DFT results

* gas-phase formation of Ti(NH2NH)I3 and HI from TiI4 and N2H4 by protonolysis: r²SCAN-D4//ωB97X-D3(BJ) (remark: the same calculation in ωB97M-V missed its lab check on activation energies) relative enthalpy ΔH of the singlet TS in step 1 of 2 at 298 K (separated reactants as zero) -33.4 kJ mol⁻¹
* gas-phase oxidative addition Cu(hfac) + Si2H6 → Cu(SiH3)2(hfac), hfac: hexafluoroacetylacetonate: PW6B95-D3(BJ)//ωB97X-D3(BJ) (remark: the same calculation in ωB97M-V missed its lab check on activation energies) relative enthalpy ΔH of the singlet TS in step 2 of 2 at 298 K (separated reactants as zero) -86.5 kJ mol⁻¹
* ligand redistribution Rh(CH2CHCH2)(CO)2(g) + AlCl3(g) → RhCl(CO)2(g) + Al(CH2CHCH2)Cl2(g): PBE0-D3(BJ)//ωB97X-D3(BJ) (remark: not checked against measurements) relative enthalpy ΔH of the singlet TS in step 1 of 2 at 298 K (separated reactants as zero) -31.2 kJ mol⁻¹
* gas-phase ligand exchange Pt(acac)2 + Si2H6 → PtH(acac) + CH3C(O)CHC(CH3)OSiH2SiH3, acac: acetylacetonate: ωB97M-V//ωB97X-D3(BJ) (remark: not checked against measurements) relative enthalpy ΔH of the singlet TS in step 2 of 2 at 298 K (separated reactants as zero) 46.4 kJ mol⁻¹
* gas-phase ligand exchange Nb((CH3)3CN)(N(CH3)2)3 + BH3 → NbH((CH3)3CN)(N(CH3)2)2 + BH2N(CH3)2: PBE0-D3(BJ)//ωB97X-D3(BJ) (remark: not checked against measurements) relative enthalpy ΔH of the singlet TS in step 2 of 2 at 298 K (separated reactants as zero) -95.1 kJ mol⁻¹
* gas-phase reaction CoCp(CO)2 + Si(CH3)(OSiH3)3 → Co(CH3)(CO)2 + Si(OSiH3)3(cyclo[CHCHCHCHCH]), second reactant: a molecular model of a methyl; surface modeled: a low-k organosilicate: ωB97M-V//ωB97X-D3(BJ) (remark: not checked against measurements) relative enthalpy ΔH of the singlet TS in step 2 of 2 at 298 K (separated reactants as zero) 255.9 kJ mol⁻¹
* gas-phase ligand exchange Ir(MeCp)(cod) + AlH3 → IrH(cod) + AlH2(MeCp), cod: 1,5-cyclooctadiene: PW6B95-D3(BJ)//ωB97X-D3(BJ) (remark: not checked against measurements; one step's saddle wasn't found in DFT) relative enthalpy ΔH of the singlet TS in step 1 of 2 at 298 K (separated reactants as zero) 17.5 kJ mol⁻¹
* gas-phase reaction Hf(CH3O)3Cp + cyclo[OSiH2OSiH2] → Hf(OSiH2OSiH2OCH3)(CH3O)2Cp, second reactant: a molecular model of a siloxane ring of two Si; surface modeled: silica: r²SCAN-D4//ωB97X-D3(BJ) (remark: not checked against measurements) relative enthalpy ΔH of the singlet TS in step 2 of 2 at 298 K (separated reactants as zero) -106.9 kJ mol⁻¹
* gas-phase reaction between MoO$_{2}$Br$_{2}$ and SiF$_{2}$ yielding the insertion product MoO$_{2}$(SiBrF$_{2}$)Br: ωB97M-V//ωB97X-D3(BJ) (remark: this method missed its lab check on activation energies; a lower saddle may exist; part of the path wasn't followed, so the barrier may be higher) enthalpy change from the separated reactants to the singlet activated complex at 298 K 5.8 kJ mol⁻¹
* the gas-phase ligand exchange TiBr4 + Al(CH3)3 → Ti(CH3)Br3 + Al(CH3)2Br: PBE0-D3(BJ)//ωB97X-D3(BJ) (remark: not checked against measurements) relative enthalpy ΔH of the singlet TS in step 1 of 2 at 298 K (separated reactants as zero) -14.0 kJ mol⁻¹
* vapor-phase oxidative addition (OA) step RhCl3 + H2 → RhH2Cl3: ωB97M-V//ωB97X-D3(BJ) (remark: this method missed its lab check on activation energies; a ground state's spin is unsure; one step's saddle wasn't found in DFT; a far lower saddle may exist) relative enthalpy ΔH of the singlet TS in step 2 of 2 at 298 K (separated reactants as zero) 9.5 kJ mol⁻¹
* exchange reaction Pt(CH$_{2}$CHCH$_{2}$)$_{2}$(g) + SiH$_{2}$Cl$_{2}$(g) → Pt(CH$_{2}$CHCH$_{2}$)Cl(g) + SiH$_{2}$ClCH$_{2}$CHCH$_{2}$(g): r²SCAN-D4//ωB97X-D3(BJ) (remark: not checked against measurements) relative enthalpy ΔH of the singlet TS in step 1 of 2 at 298 K (separated reactants as zero) 75.2 kJ mol⁻¹
* exchange reaction MoF$_{6}$(g) + AlH$_{3}$(g) → MoHF$_{5}$(g) + AlH$_{2}$F(g): CCSD(T)//ωB97X-D3(BJ) (remark: not checked against measurements; its basis overbinds saddles with such heavy atoms, so the barrier is probably too low) relative enthalpy ΔH of the singlet TS in step 2 of 2 at 298 K (separated reactants as zero) -102.8 kJ mol⁻¹
* gas-phase silylation Ir(C2H4)2Cp + SiH4 → Ir(C2H4)2(SiH3) + CpH: PW6B95-D3(BJ)//ωB97X-D3(BJ) (remark: not checked against measurements) relative enthalpy ΔH of the singlet TS in step 2 of 2 at 298 K (separated reactants as zero) 121.1 kJ mol⁻¹
* gas-phase reaction Hf(CH3O)(MeCp)2(CH3) + cyclo[NHSiH2NHSiH2] → Hf(NHSiH2NHSiH2OCH3)(MeCp)2(CH3), second reactant: a molecular model of a silazane ring of two Si; surface modeled: silicon nitride: r²SCAN-D4//ωB97X-D3(BJ) (remark: not checked against measurements; a structure keeps a stray imaginary mode) relative enthalpy ΔH of the singlet TS in step 2 of 2 at 298 K (separated reactants as zero) -58.8 kJ mol⁻¹
* gas-phase formation of Pt(CH$_{2}$CHCH$_{2}$)(SiH$_{3}$) and SiH$_{3}$CH$_{2}$CHCH$_{2}$ from Pt(CH$_{2}$CHCH$_{2}$)$_{2}$ and Si$_{2}$H$_{6}$ by silylation: r²SCAN-D4//ωB97X-D3(BJ) (remark: not checked against measurements) relative enthalpy ΔH of the singlet TS in step 1 of 2 at 298 K (separated reactants as zero) 35.7 kJ mol⁻¹
* exchange reaction Rh(CH$_{2}$CHCH$_{2}$)(CO)$_{2}$(g) + Si$_{2}$H$_{6}$(g) → RhH(CO)$_{2}$(g) + CH$_{2}$CHCH$_{2}$SiH$_{2}$SiH$_{3}$(g): PW6B95-D3(BJ)//ωB97X-D3(BJ) (remark: not checked against measurements; a lower saddle may exist) relative enthalpy ΔH of the singlet TS in step 2 of 2 at 298 K (separated reactants as zero) 49.9 kJ mol⁻¹
* gas-phase reaction Si(CH3)3(NHSi(CH3)3) + Si(NH2)4 → Si(CH3)3(NH2) + Si(CH3)3(NHSi(NH2)3), second reactant: a molecular model of an amino group; surface modeled: silicon nitride: ωB97M-V//ωB97X-D3(BJ) (remark: not checked against measurements; part of the path wasn't followed, so the barrier may be higher) enthalpy change from the separated reactants to the singlet activated complex at 298 K 115.4 kJ mol⁻¹
* RhH(CO)$_{3}$ + HI → RhH$_{2}$I(CO)$_{3}$ (gas phase, oxidative addition): ωB97M-V//ωB97X-D3(BJ) (remark: this method missed its lab check on activation energies; part of the path wasn't followed, so the barrier may be higher) enthalpy change from the separated reactants to the singlet activated complex at 298 K -12.5 kJ mol⁻¹
* the gas-phase oxidative addition CoCl2 + SiH4 → CoH(SiH3)Cl2: CCSD(T)//ωB97X-D3(BJ) (remark: the same calculation in ωB97M-V missed its lab check on activation energies; a large T1 diagnostic; a lower saddle may exist; part of the path wasn't followed, so the barrier may be higher; its basis overbinds saddles with such heavy atoms, so the barrier is probably too low) transition-state enthalpy at 298 K (relative to the separated reactants, sextet path) 367.4 kJ/mol
* the gas-phase ligand exchange Ir(hfac)(CO)2 + AlH3 → IrH(CO)2 + AlH2(hfac), hfac: hexafluoroacetylacetonate: PW6B95-D3(BJ)//ωB97X-D3(BJ) (remark: not checked against measurements) relative enthalpy ΔH of the singlet TS in step 1 of 2 at 298 K (separated reactants as zero) -27.7 kJ mol⁻¹
* gas-phase ligand exchange RuCp2 + AlH3 → RuHCp + AlH2Cp: PW6B95-D3(BJ)//ωB97X-D3(BJ) (remark: not checked against measurements; one step's saddle wasn't found in DFT) relative enthalpy ΔH of the singlet TS in step 1 of 2 at 298 K (separated reactants as zero) 63.3 kJ mol⁻¹
* Pt(CH$_{3}$)$_{2}$(CO) + H$_{2}$ → PtH$_{2}$(CH$_{3}$)$_{2}$(CO) (gas phase, oxidative addition): PBE0-D3(BJ)//ωB97X-D3(BJ) (remark: the same calculation in ωB97M-V missed its lab check on activation energies; strong spin-orbit coupling is left out) ΔH$_{TS}$ (T = 298 K, triplet, step 2/2, rel. to separated reactants) 180.6 kJ mol⁻¹
* vapor-phase oxidative addition (OA) step RhCl3 + SiH4 → RhH(SiH3)Cl3: r²SCAN-D4//ωB97X-D3(BJ) (remark: the same calculation in ωB97M-V missed its lab check on activation energies; a ground state's spin is unsure) relative enthalpy ΔH of the singlet TS in step 2 of 2 at 298 K (separated reactants as zero) -69.9 kJ mol⁻¹